Simulation summary

formula & space group & case & method & remark & result & lab value \\
\hline
WC-type NbN & P-6m2 & (11-20) surface, 7.4 Å film & DFT-LDA & - & work function Φ 4.3 eV & NbN (phase not stated): work function = 3.92 eV \\
SnSi3O8 & P2 & - & PBE0@PBE & - & calculated energy gap 6.4 eV & - \\
ZrTiN$_2$ & R-3m & - & DFT (PBEsol) & - & unit-cell parameter a 3.106 angstrom; unit cell dimension c 15.15 angstrom; calculated density 6.575 g cm⁻³; mean nearest-neighbor separation 2.169 angstrom; shortest interatomic contact 2.144 angstrom & - \\
BiSbTe$_3$ & R3m & 2D sheet, 2L & PBE+D3(BJ) & - & m$_e$* 0.09 mₑ & - \\
LuThAl$_6$(11-20) surface & P-6m2 & 6.3 Å thick film & r2SCAN+D3(BJ)-ATM & - & work function Φ 3.8 eV & - \\
L12 AuCu3 & Pm-3m & (111) surface, 4.3 Å film & revPBE & - & work function Φ 4.8 eV & - \\
RuCu2 & I4/mmm & - & PET-MAD-S 1.6 (machine-learned potential) & - & atomic volume 12 Å³/atom & - \\
ZrN & - & (10-10) film, about 8 Å thick, with Mo for the outermost Zr & vdW-DF-C09 & - & work function Φ 3.6 eV & - \\
ScAu3 & P63/mmc & (0001) surface, 12.0 Å film & DFT (PBEsol) & doubtful & average DOS within approximately ±0.2 eV of the Fermi level 0.661 states/eV per atom & - \\
Ti$_2$HfCN$_2$ & P3m1 & vanadium atom occupying a titanium lattice site (next to 3 C and 3 N), dopant: V, 12.5% & vdW-DF-cx & - & average DOS within approximately ±0.4 eV of the Fermi level 0.379 states/eV per atom & - \\
reidite (ZrSiO$_4$) & I4$_1$/a & (001) face, 10.6 Å thick film & PET-OMAD-S+D3(BJ) (machine-learned potential) & - & surface formation energy 1.5 J m-2 & - \\
Ga4Te2SeS & Cm & - & rVV10 & - & enthalpy of formation -0.5 eV atom⁻¹ & - \\
SrSnSe$_2$(11-20) surface & R-3m & 8.8 Å thick film & LAK & - & electron affinity 2.3 eV & - \\
ilmenite-type MnSnO$_3$ & - & neutral vacancy on the manganese sublattice, cell size N$_{atoms}$ = 40 & DFT (PBE) & - & total magnetization of the cell 3 μB; highest spin magnetic moment among all atomic sites 4.024 μB & - \\
TiMoW2Ge8 & Pm & - & PET-MAD-S 1.6 (machine-learned potential) & - & K$_0$ 148 GPa & - \\
Sn$_5$SSe$_4$(11-20) surface & R-3m & 6.3 Å thick film & DFT (PBE) & doubtful: it includes the strain energy of another functional's geometry & surface formation energy 0.4 J m-2 & - \\
TaNbS2F4 & P4/mmm & neutral Nb-on-Ta antisite, 32-atom cell, from the pure elements & DFT-LDA & doubtful: it includes the strain energy of another functional's geometry & defect formation energy -0.2 eV & - \\
WMoTe$_4$ & - & 2D sheet & DFT (PBE) & - & unit-cell parameter a 3.496 angstrom; unit-cell parameter b 6.338 angstrom; mean nearest-neighbor separation 2.762 angstrom; thickness between the outermost atoms 4.189 angstrom; mean separation ⟨d⟩ between tellurium and its 3 closest neighbors 2.785 angstrom & - \\
Ti$_3$Cr$_3$S(010) surface & Cm & 7.6 Å thick film & DFT-LDA & doubtful & work function Φ 3.5 eV & - \\
SnSi$_5$Ge$_6$ & Cm & - & DFT (PBE) & - & enthalpy of formation 0.1 eV atom⁻¹ & - \\
Nb$_2$O$_5$(010) surface & Pmmn & 12.9 Å thick film & DFT (PBEsol) & - & electron affinity 4.6 eV & Nb2O5 (phase not stated): electron affinity = 4.25 eV \\
TiS$_2$ & P-3m1 & 2D sheet, 1L & PBE+D3(BJ) & - & work function Φ 5.7 eV & - \\
NaNCO & R3m & neutral N vacancy, 52-atom cell, from the pure elements & r2SCAN+D4 & doubtful: it includes the strain energy of another functional's geometry & defect formation energy 3.7 eV & - \\
Na2AgCuI4 & P-42m & - & DFT (PBE) & - & ε$_s$ 6 & - \\
HfZr2TiSi8 & Cm & neutral Si vacancy (site 7 of 8), 36-atom cell & DFT (PBEsol) & - & average DOS within approximately ±0.4 eV of the Fermi level 0.257 states/eV per atom & - \\
Ge4S7Se & P3m1 & P substituting for S (site 2 of 7), 3.57% P & hybrid DFT (HSE06) & doubtful: the step to a band edge, which was taken from another method's bands, may not hold here & calculated HOMO-LUMO gap 0.000 eV & - \\
In$_2$Ga$_2$SSe$_3$ & P3m1 & - & PBE+D3(BJ) & - & unit-cell parameter a 3.849 angstrom; unit cell dimension c 16.27 angstrom & - \\
Rb3Cl2Br & P-6m2 & S substituting for Br, 1 in 4 & PET-OMat-S+D3(BJ) (machine-learned potential) & - & substitutional energy 2.9 eV & - \\
ScSiGeNbTe8 & Cm & - & DFT-LDA & doubtful: it includes the strain energy of another functional's geometry & mixing enthalpy with respect to Cm ScGe$_2$NbTe$_8$ and Cm ScSi$_2$NbTe$_8$ 6.642 meV/atom & - \\
Cd2SeTe & R3m & (11-20) surface, 4.5 Å film & DFT (PBEsol) & - & mean nearest-neighbor separation 2.619 angstrom; separation of the film's two opposite outermost atomic planes 2.978 angstrom; shortest interatomic contact 2.569 angstrom & - \\
CrTiN$_2$ & P4/mmm & oxygen atom occupying a nitrogen lattice site (next to 2 Cr and 4 Ti), substitution level 1/16 & DFT (PBE) & doubtful: the average over energy may be far from the value at the Fermi level itself, and can even change the other way & average DOS within approximately ±0.4 eV of the Fermi level 0.410 states/eV per atom; spin polarisation near the Fermi level 0.57 % & - \\
CaHfPt2 & Amm2 & - & PET-OMAD-S (machine-learned potential) & - & enthalpy of formation -0.9 eV atom⁻¹ & - \\